[PBEsol on HSE06 geometries] m-HfO2, nearest-neighbor Ba_Hf–Ba_Hf pair, charge -1, spin 1/2, about C1 symmetry, nucleus: Hf with 7 O at 2.07 to 2.32 Å, 3.79 Å from the atom with the most spin (remark: this charge is never the stable one; the isotropic part lacks core polarization): isotropic ¹⁷⁷Hf hyperfine coupling a = 9.29 MHz, axial ¹⁷⁷Hf hyperfine coupling b (A∥ = a + 2b) = 4.42 MHz